r2SCAN+rVV10 predicts that AlRe₂ [I4/mmm, no. 139] has a plasma frequency maximized over polarization directions of 5.12 eV and a ħω_p,max − ħω_p,min of 0.71 eV. r2SCAN, for the best-conducting or the mean polarisation gives NbC (niobium carbide) [P6₃/mmc, no. 194] (remark: above a zero of ε1 at 1.10 eV that is too damped to count) a lowest plasmon energy ħω_p (highest-conductivity or averaged polarization) of 22.23 eV. PBE gives CClY [C2/m, no. 12] a smallest principal value of the plasma frequency tensor of 0.23 eV, a plasma frequency maximized over polarization directions of 5.03 eV, a root mean square Fermi velocity of 6.70 10⁵ m/s, a product of bulk resistivity and electron mean free path of 26.0 10⁻¹⁶ Ω m², a ρ × λ (best axis) of 14.2 10⁻¹⁶ Ω m² and a transport spin polarization (negative if minority spins dominate) of 0.0 %. r2SCAN predicts that NbW [P4/nmm, no. 129] has a V/N of 16.8 A^3/atom. a thermal average over PBEsol's bands (fitted to HSE06's) gives BaLiP [P6₃/mmc, no. 194] (carriers: electrons) a HSE06 conductivity effective mass of electrons of 0.445 mₑ. r2SCAN+U gives F₆Li₃Mo [R32, no. 155] a largest site-resolved magnetic moment of 1.61 Bohr magnetons, a magnetisation μ_0M of 0.00 T and an energetic preference for ferromagnetism over the lowest-lying alternative ordering of -92 meV per magnetic atom. r2SCAN+rVV10 predicts that ThCH [P-3m1] has a mass per unit volume of 9.03 g/cm³, a formation energy ΔE_cp relative to the most competing phases of 231 meV atom⁻¹, a cohesive energy of the solid of 5.79 eV/atom and an electronic DOS g(E_F) of 0.42 per eV per atom. r2SCAN+rVV10 gives Ca4IrN3 [Amm2] a maximum-to-median ratio of the three principal plasma frequencies of 18.7. r2SCAN gives In₂LaSn [P4/mmm, no. 123] a mass per unit volume of 7.40 g/cm³, a formation energy ΔE_cp relative to the most competing phases of -10 meV atom⁻¹ and an electronic DOS g(E_F) of 0.53 per eV per atom. r2SCAN predicts that AgS₂Y [R3̄m, no. 166] has a ΔE_f of -1.53 eV/atom. r2SCAN gives ordered K₀.₅Li₀.₅Br [Cmc2₁, no. 36] (remark: without LO-TO splitting) a maximum zone-center phonon frequency (no LO-TO splitting) of 359 cm^-1. r2SCAN gives MoS₄Ta [P6̄m2, no. 187] a largest site-resolved magnetic moment of 0.26 Bohr magnetons, a magnetisation μ_0M of 0.06 T, an unsigned degree of spin polarisation at E_F of 46 % and an energetic preference for ferromagnetism over the lowest-lying alternative ordering of 11 meV per magnetic atom. HSE06 predicts that RuPS [P21/c] has a calculated bandgap of 1.24 eV. PBEsol predicts that Ca₄Sb₃ [I4̄3d, no. 220] has an average linear CTE at room temperature from full quasi-harmonic PBEsol calculations of 19.5 ppm/K and a degree of compensation of positive thermal expansion by NTE modes at room temperature, calculated with PBEsol of 0.0 %. r2SCAN gives Cd₂La [P6/mmm, no. 191] a total magnetic moment per atom of 0.00 μB per atom. r2SCAN gives Na₃N (sodium nitride) [R3̄m, no. 166] a ΔE_f of -0.03 eV/atom. r2SCAN gives Hf2ZrS6 [C2/m] a mass per unit volume of 4.99 g/cm³, a formation energy ΔE_cp relative to the most competing phases of 0 meV atom⁻¹ and a cohesive energy of the solid of 5.82 eV/atom. r2SCAN predicts that Li5Al6H4 [R-3m] has a V/N of 11.8 A^3/atom. PBEsol gives AuGeSc [P6₃mc, no. 186] a line resistivity at 8 nm linewidth and 300 K (square cross-section) of 180.1 μΩ cm. PBEsol predicts that Rh₅Y [P6/mmm, no. 191] has a mass per unit volume of 10.22 g/cm³ and an electronic DOS g(E_F) of 1.26 per eV per atom. PET-OMAD, harmonic (on a structure that the potential relaxed and DFT didn't) predicts that CuS₃Tl₂Y [R3m, no. 160] (element: Cu) has a lowest zone-center optical phonon frequency (MLIP, imaginary shown as negative) of 34 cm^-1, a highest zone-centre mode wavenumber from an ML force field neglecting LO/TO splitting of 271 cm^-1, a lowest vibrational wavenumber among modes that double the unit cell (machine-learned force field, negative when imaginary) of 23 cm^-1, a frequency of the most unstable phonon mode with a machine-learned interatomic potential (negative, or 0 if all modes are stable) of 0 cm^-1, a highest phonon wavenumber calculated with a machine-learning force field of 330 cm^-1 and a mean phonon frequency ⟨ω⟩ (MLIP) of 140 cm^-1. r2SCAN gives ThMo2SiC [Cmcm] a ΔE_f of -0.50 eV/atom. HSE06 predicts that NbFeAs [F-43m] has a calculated min. direct gap of 2.27 eV. PBEsol gives CMg₂Mo₃ [P4₁32, no. 213] a mass per unit volume of 6.85 g/cm³ and an electronic DOS g(E_F) of 0.35 per eV per atom. r2SCAN gives Li₂OsP₂ [P4/mbm, no. 127] (remark: the magnetic order is undecided) a largest site-resolved magnetic moment of 0.17 Bohr magnetons, a magnetisation μ_0M of 0.04 T, an unsigned degree of spin polarisation at E_F of 0.0 % and an energetic preference for ferromagnetism over the lowest-lying alternative ordering of 8 meV per magnetic atom. r2SCAN+rVV10 gives InOBr (indium oxybromide) [Pmmn, no. 59] a lowest optical phonon frequency at Γ of 50 cm^-1, a wavenumber of the highest vibrational mode at the Brillouin zone center with TO–LO splitting of 631 cm^-1 and a lowest principal static relative permittivity of 5.39. r2SCAN+rVV10 predicts that TiWO2F6 [Amm2] has a mass per unit volume of 5.15 g/cm³, a formation energy ΔE_cp relative to the most competing phases of 18 meV atom⁻¹ and a cohesive energy of the solid of 5.54 eV/atom. r2SCAN gives rock-salt SnS [Fm-3m] a ΔE_f of -0.39 eV/atom. In the lab, SnS (Pnma) shows a formation enthalpy of -101.8 kJ/mol (298 K). r2SCAN+rVV10 predicts that I₂NbSe₂ [C2/m, no. 12] has a calculated bandgap of 1.16 eV. r2SCAN gives Br₁₄Pb₅Sr₃Te [Imm2, no. 44] a mass per unit volume of 5.76 g/cm³, a formation energy ΔE_cp relative to the most competing phases of 35 meV atom⁻¹ and a cohesive energy of the solid of 3.27 eV/atom. r2SCAN+rVV10 gives CI₂O₃Pb₂ [P4/mbm, no. 127] a ΔE_f of -1.23 eV/atom. r2SCAN predicts that ReRhPt [Pnma] has a mass per unit volume of 18.69 g/cm³, a formation energy ΔE_cp relative to the most competing phases of -3 meV atom⁻¹, a cohesive energy of the solid of 6.34 eV/atom and an electronic DOS g(E_F) of 0.63 per eV per atom.